DFT results

crystal	space group	system	theory	remark	result	lab value
MnGaGe	P4/nmm, No. 129	under biaxial strain of +3.6% in the (001) plane, other dimensions fixed	DFT-PBEsol	doubtful	spin polarization around the Fermi energy -18.66 %; largest local magnetic moment (spin contribution) 2.118 μ_B; spin-orbit-induced magnetic anisotropy energy (positive for an easy axis) 0.011 meV atom⁻¹; K$_{MCA}$ (> 0 for an easy axis) 0.111 MJ/m³; average in-plane stress (tensile positive) 8.032 GPa	unstrained MnGaGe (Cu2Sb type, P4/nmm): ordered moment 1.66 μB (for Mn, M(I) site)
Ca2FeN2	C2/m	-	DFT-r2SCAN	not the ground state	spin polarization around the Fermi energy -47.81 %; largest local magnetic moment (spin contribution) 1.718 μ_B	-
Fe$_{5}$Zn	Cmmm, No. 65	-	DFT-r2SCAN	-	spin polarization around the Fermi energy -38.76 %; largest local magnetic moment (spin contribution) 2.748 μ_B	-
EuPt5	P6/mmm	-	v2-sregTM	-	spin polarization around the Fermi energy 62.30 %; largest local magnetic moment (spin contribution) 6.337 μ_B	-
CaOsF$_{6}$	R-3m, No. 166	-	DFT (LDA)	-	spin polarization around the Fermi energy -100 %; largest local magnetic moment (spin contribution) 1.538 μ_B	-
CaLa$_{2}$RhO$_{6}$	R-3, No. 148	(0001) biaxial strain, ε = -1.5%	DFT-r2SCAN	-	spin polarization around the Fermi energy -99.54 %; largest local magnetic moment (spin contribution) 0.570 μ_B; energy relative to the unstrained structure 4.912 meV atom⁻¹; average in-plane stress (tensile positive) -3.905 GPa	-
Ni$_{3}$AuAl$_{2}$	P6/mmm, No. 191	lattice fixed to that of Ni$_{3}$AuIn$_{2}$	DFT-r2SCAN	-	spin polarization around the Fermi energy -20.06 %	-
Eu$_{2}$MgZnAl$_{6}$	C222, No. 21	under biaxial strain of +3% in the (100) plane, other dimensions fixed	DFT-r2SCAN	-	spin polarization around the Fermi energy 51.48 %; largest local magnetic moment (spin contribution) 6.919 μ_B; energy relative to the unstrained structure 16.77 meV atom⁻¹; average in-plane stress (tensile positive) 3.901 GPa	-
CsIrF$_{6}$	R-3m, No. 166	-	DFT-r2SCAN	-	spin polarization around the Fermi energy -100 %; largest local magnetic moment (spin contribution) 1.295 μ_B	-
Ca$_{2}$ScMoO$_{6}$	C2/m, No. 12	-	DFT-r2SCAN	doubtful	spin polarization around the Fermi energy 99.71 %; largest local magnetic moment (spin contribution) 0.834 μ_B	-
Zr$_{2}$TaMn$_{3}$	P4/mmm, No. 123	+1.6% uniaxial strain parallel to [001]	optPBE-vdW	doubtful	spin polarization around the Fermi energy -38.84 %	-
UMn$_{2}$Ge$_{2}$	I4/mmm, No. 139	-	DFT-r2SCAN	-	spin polarization around the Fermi energy 48.16 %; largest local magnetic moment (spin contribution) 3.807 μ_B	-
Cs$_{2}$KVBr$_{6}$	Fm-3m, No. 225	lattice fixed to that of Cs$_{2}$KVCl$_{6}$	TM	-	spin polarization around the Fermi energy 100 %; largest local magnetic moment (spin contribution) 1.835 μ_B	-
Ni$_{2}$Cu$_{4}$Al	R3m, No. 160	(0001) biaxial strain, ε = -0.8%	HSE03	doubtful	spin polarization around the Fermi energy -14.92 %	-
full-Heusler MnCo$_{2}$Al	-	-	WC	-	spin polarization around the Fermi energy 61.08 %; largest local magnetic moment (spin contribution) 2.563 μ_B	-
RuPd$_{2}$Au$_{6}$	Immm, No. 71	-	DFT-PBEsol	-	spin polarization around the Fermi energy -52.17 %	-
KPrS2	R-3m	+1.6% biaxial strain in the (0001) plane	DFT-r2SCAN	-	spin polarization around the Fermi energy 100 %; largest local magnetic moment (spin contribution) 1.890 μ_B	-
KReF$_{6}$	Fm-3m, No. 225	+2% uniaxial strain parallel to [110]	DFT-PBEsol	-	spin polarization around the Fermi energy 100 %; largest local magnetic moment (spin contribution) 1.523 μ_B; energy relative to the unstrained structure 0.047 meV atom⁻¹; uniaxial normal stress (compression negative) 0.094 GPa	-
Mn$_{5}$Fe$_{2}$Co$_{3}$	P4/mmm, No. 123	(100) biaxial strain, ε = +1%	DFT-PBEsol	-	spin polarization around the Fermi energy 78.76 %; largest local magnetic moment (spin contribution) 2.657 μ_B; energy relative to the unstrained structure 1.985 meV atom⁻¹; average in-plane stress (tensile positive) 2.851 GPa	-
Ti$_{5}$Co$_{4}$Al	P4/mmm, No. 123	(110) biaxial strain, ε = -3%	AM05	-	spin polarization around the Fermi energy -0.17 %; largest local magnetic moment (spin contribution) 0.485 μ_B	-
ReCo$_{3}$	P6$_{3}$/mmc, No. 194	-	DFT-HSE06	-	spin polarization around the Fermi energy -32.65 %; largest local magnetic moment (spin contribution) 1.950 μ_B	-
Zr$_{2}$Mo$_{2}$CrC$_{5}$	R3m, No. 160	-1% uniaxial strain parallel to [0001]	DFT-r2SCAN	-	spin polarization around the Fermi energy -1.91 %; largest local magnetic moment (spin contribution) 2.189 μ_B; energy relative to the unstrained structure 1.367 meV atom⁻¹; uniaxial normal stress (compression negative) -4.039 GPa	-
CaOsFeO$_{6}$	P-31m, No. 162	lattice fixed to that of BaOsFeO$_{6}$	DFT-PBEsol	-	spin polarization around the Fermi energy -35.51 %; largest local magnetic moment (spin contribution) 2.049 μ_B	-
Mg$_{2}$LaNi$_{9}$	R-3m, No. 166	-	DFT-PBEsol	doubtful	spin polarization around the Fermi energy -15.17 %; largest local magnetic moment (spin contribution) 0.205 μ_B	-
FeV$_{2}$TeS$_{5}$	Cm, No. 8	-	DFT (LDA)	doubtful	spin polarization around the Fermi energy -53.54 %	-
NbV$_{3}$Se$_{6}$Te$_{2}$	P3m1, No. 156	-	r2SCAN+D3(BJ)	-	spin polarization around the Fermi energy 1.41 %; largest local magnetic moment (spin contribution) 1.224 μ_B	-
ScMn$_{2}$	Fd-3m, No. 227	-	DFT-PBEsol	-	spin polarization around the Fermi energy 19.65 %; modulus of rigidity (Hill average) 47.68 GPa; Young's modulus (Voigt–Reuss–Hill average) 131.8 GPa; elastic stiffness coefficient c$_{11}$ 236.3 GPa; elastic stiffness coefficient c$_{12}$ 160.3 GPa; elastic stiffness coefficient c$_{44}$ 55.50 GPa	-
Y$_{2}$TiAu$_{6}$	P6/mmm, No. 191	-	DFT-HSE06	-	spin polarization around the Fermi energy -7.08 %; largest local magnetic moment (spin contribution) 1.435 μ_B	-
FePt$_{6}$Ni	P4/mmm, No. 123	-	DFT (LDA)	doubtful	spin polarization around the Fermi energy -20.94 %	-
Au2CeSi2	I4/mmm	-	DFT-PBEsol	-	spin polarization around the Fermi energy 71.67 %; largest local magnetic moment (spin contribution) 0.550 μ_B	ordered moment 1.29 μB (for Ce, neutron diffraction)
Hf5Mn4Cu	P4/mmm	+1.2% uniaxial strain along [110]	DFT-PBEsol	-	spin polarization around the Fermi energy -35.51 %; uniaxial normal stress (compression negative) 1.647 GPa	-
BaV$_{3}$O$_{8}$	C2/m, No. 12	-	DFT-PBEsol	-	spin polarization around the Fermi energy 77.54 %; largest local magnetic moment (spin contribution) 0.805 μ_B	-